DFT results

According to PBEsol, Tl2MgSiS4 (I-42m) has an electron effective mass m* of 0.29 mₑ.

At the r2SCAN level, Ta2GeC (R3m) shows a cell volume per atom of 14 Å^3/atom.

According to PBEsol, MnCoNiMg (F-43m) has a total magnetic moment per atom of 1.0 μB/atom.

According to r2SCAN, Mn6Bi3SeS2 (C2/m) has a cell volume per atom of 21 Å^3/atom.

According to r2SCAN, Ta2CrTiMn2 (C2/m) (on the lattice of Ta2CrMn2Co) has a mean nearest-neighbour (NN) spacing of 2.484 Å and an average of the 12 shortest interatomic distances from the Ti site of 2.603 Å.

At the MACE-MPA-0+D3(BJ) (machine-learned potential) level, monoclinic InScGe$_{2}$O$_{7}$ (C2) shows a cell volume per atom of 13 Å^3/atom.

At the SCAN level, tetragonal LaTiSiGe$_{2}$ (I$\bar{4}$m2) shows a density of electronic states g(E) within roughly 0.2 eV on either side of the Fermi level of 0.603 states/eV per atom.

According to PBEsol, tetragonal Ca$_{2}$SnGeP$_{4}$ (I$\bar{4}$) has a wavenumber of the lowest-lying optical phonon at the Brillouin zone centre (negative if imaginary) of 59.21 1/cm.